| compound | space group | case | functional | remark | result | experimental value |
|---|---|---|---|---|---|---|
| MnNa₂O₄Rb | No. 82 | - | HSE | doubtful | me* 2.38 m0 | - |
| Mg2SnSiN4 | I-4 | - | AM05 | - | calculated E_gap 2.1 eV | - |
| stannite CdCu₂Se₄Sn | - | uniaxial strain ε = -2% along [100] | HSE | - | calculated E_gap 0.6 eV | unstrained CdCu2Se4Sn (stannite, I-42m): band gap = 0.9 eV (298 K) |
| AsNOTh₂ | No. 8 | - | r²SCAN | - | me* 0.75 m0 | - |
| Cr₂GeMnSe₆ | No. 146 | - | MACE-MPA-0 (machine-learned potential) | - | lowest zone-center optical phonon frequency (negative if imaginary) 72.38 cm^-1 | - |
| Al5N4As | R-3m | - | rVV10 | doubtful: it includes the strain energy of another functional's geometry | heat of formation -0.8 eV/atom | - |
| CdHg₅S₅Se | No. 156 | - | GGA-PBEsol | - | c44 13.07 GPa; ν_VRH 0.378; longitudinal sound speed in the polycrystalline material 3.305 km/s; transverse acoustic velocity vT in polycrystalline form 1.463 km/s; θD from the mean sound velocity 165.9 K | - |
| HfNbPtS₆ | No. 156 | - | vdW-DF3-opt2 | - | calculated E_gap 0.0 eV | - |
| NbU₂ | No. 191 | - | r²SCAN | without LO-TO splitting | highest phonon wavenumber at q = 0 (without LO–TO splitting) 191 cm^-1 | - |
| AlHgScSe₂Te₂ | No. 5 | - | GGA-PBEsol | - | heat of formation -0.7 eV/atom | - |
| Hf2WSi3C6 | P3m1 | - | LDA | doubtful: it includes the strain energy of another functional's geometry | heat of formation 0.1 eV/atom | - |
| CoGeO₃ | No. 155 | without spin polarization | rSCAN | doubtful: it includes the strain energy of another functional's geometry | total energy with respect to the ferromagnetically initialised solution 1216 meV per Co atom | - |
| purple plague (Al₂Au) | No. 225 | uniaxial strain ε = +2% along [110] | MACE-MPA-0 (machine-learned potential) | - | ΔE vs. the undeformed cell 3.055 meV/atom; σ_uniaxial (tensile > 0) 2.660 GPa | - |
| La₃MgRu | No. 221 | under biaxial strain of -0.5% in the (001) plane | GGA-PBEsol | - | atomic volume 32 Å3/atom | - |
| SrSnF6 | R-3m | - | r²SCAN | - | me* 0.59 m0 | - |
| C10H6Ga2F4N4 | C2/m | -1.5% uniaxial strain along [001] | r2SCAN+D3(BJ) | doubtful | me* 3.78 m0 | - |